First-principles data

At the r²SCAN level, Ca2TiO4 (space group Pbam, No. 55) shows a calculated bandgap of 3.10 eV. At the r²SCAN+U level, NiInO3 (space group P4/mbm) shows a maximum local magnetic moment of 1.12 μB, a magnetic polarization J of 0.23 T, a spin polarization ratio at the Fermi energy (absolute value) of 100 % and a min(E_non-FM) − EFM of 54 meV per magnetic atom. At the AFQMC on cohesion (against r²SCAN) level, Y2O2(CN2) (yttrium oxycyanamide) (space group P-3m1, No. 164) shows an AFQMC correction to the cohesive energy of 0.01 eV atom⁻¹. At the r²SCAN+rVV10 level, Y2NbS5 (space group R-3m) shows a crystallographic density Dx of 3.58 g/cm^3, a formation energy ΔEcp relative to the most competing phases of 233 meV per atom, an atomisation energy per atom of 5.60 eV atom⁻¹ and an electronic density of states at the Fermi level N(EF) of 0.15 per eV per atom. At the r²SCAN level, SrHf2CoP4 (space group P2_1/m, No. 11) shows a maximum local magnetic moment of 0.87 μB, a magnetic polarization J of 0.00 T, a spin polarization ratio at the Fermi energy (absolute value) of 0.00 % and a min(E_non-FM) − EFM of -16 meV per magnetic atom. At the r²SCAN level, Rh3WO8 (space group Immm, No. 71) shows a calculated bandgap of 0.00 eV. According to r²SCAN, Co2ZnGe (space group P-6m2, No. 187) has a ΔEf of 0.12 eV atom⁻¹. At the r²SCAN+rVV10 level, ZnSnSiO5 (space group Pnna, No. 52) shows a ΔEf of -2.04 eV atom⁻¹. According to r²SCAN, MoN (molybdenum mononitride) (space group P3m1, No. 156) has a ΔEf of -0.50 eV atom⁻¹. In the lab, MoN (phase not stated) shows a formation enthalpy of -17 kcal/mol, or -0.369 eV/atom. At the GGA-PBEsol level, LaNi3Au2 (space group P6/mmm, No. 191) shows a ΔEf of -0.34 eV atom⁻¹. At the r²SCAN level, Hf6N5 (space group P6_3/mcm, No. 193) shows a crystallographic density Dx of 13.42 g/cm^3, an atomisation energy per atom of 7.18 eV atom⁻¹ and an electronic density of states at the Fermi level N(EF) of 0.256 per eV per atom. According to r²SCAN+rVV10, NbFe2 (space group Fd-3m, No. 227) has a maximum local magnetic moment of 2.47 μB, a magnetic polarization J of 1.27 T, a spin polarization ratio at the Fermi energy (absolute value) of 46 % and a min(E_non-FM) − EFM of 16 meV per magnetic atom. At the r²SCAN+rVV10 level, RuPd3P5 (space group P1, No. 1) shows a ΔEf of -0.30 eV atom⁻¹. At the GGA-PBEsol level, Ta2OsIr (space group P4/mmm, No. 123) shows a K0 of 301 GPa. According to r²SCAN+rVV10, Ta2NiO4Se2 (space group P-1, No. 2) has a magnetic moment per atom of 0.00 μB per atom. According to r²SCAN, Mo2SiO6 (space group P4_2/mnm, No. 136) has a mean atomic volume of 9.9 Å³/atom. According to r²SCAN+rVV10, WCu3As4 (space group Cm, No. 8) has a crystallographic density Dx of 8.42 g/cm^3, a formation energy ΔEcp relative to the most competing phases of 48 meV per atom and an electronic density of states at the Fermi level N(EF) of 0.29 per eV per atom. At the r²SCAN+rVV10 level, Ga3Bi5 (space group Pmna, No. 53) shows a mean atomic volume of 28.9 Å³/atom. At the r²SCAN level, Mg2Ni6Si5 (space group Pm-3, No. 200) shows a K0 of 166 GPa. At the r²SCAN level, HfTa2C2 (space group R-3m, No. 166) shows a mean atomic volume of 13.3 Å³/atom. According to r²SCAN+rVV10, Pb2InGaTe5 (space group Cm, No. 8) has a crystallographic density Dx of 6.61 g/cm^3, a formation energy ΔEcp relative to the most competing phases of 44 meV per atom, an atomisation energy per atom of 3.11 eV atom⁻¹ and an electronic density of states at the Fermi level N(EF) of 0.06 per eV per atom. At the r²SCAN+U+rVV10 level, NaCu2VO4 (space group I-42m) shows a mean atomic volume of 12.1 Å³/atom. At the GGA-PBEsol level, 4H hexagonal perovskite barium rhodate shows a K0 of 123 GPa. At the G₀W₀@r²SCAN level, tetragonal WO3 (space group P4/ncc) (start: r²SCAN) shows a minimum direct G0W0 band gap (r2SCAN starting point) of 2.49 eV and an Eg,dir − Eg (G0W0 on r2SCAN) of 0.04 eV. Experimentally, WO3 (P21/c) has a smallest direct gap of 3.5 eV (direct optical gap, photoelectrochemical).